Computed values

[PET-OMat-S (machine-learned potential)] Ba2Ga7Sn (P-4m2): ΔH_f = -0.42 eV atom⁻¹
[LDA] C2HgN2Te2 (C2/m) (remark: doubtful: it includes the strain energy of another functional's geometry): ΔH_f = 0.57 eV atom⁻¹